| formula | space group | method | result |
|---|---|---|---|
| wurtzite boron nitride | - | LDA | electron effective mass 0.41 m_e |
| VZrC2 | R-3m | SevenNet-0 (machine-learned potential) | volume 11 Å³/atom |
| TaAgCo2 | P4/mmm | PBEsol | elastic constant C33 317.1 GPa; elastic constant C44 150.2 GPa; Poisson's ratio (Hill average) 0.297; longitudinal speed of sound in a polycrystal 5.405 km/s; transverse speed of sound in a polycrystal 2.903 km/s; elastic Debye temperature 409.4 K |
| NbMoCN | P3m1 | PBEsol | volume 10 Å³/atom |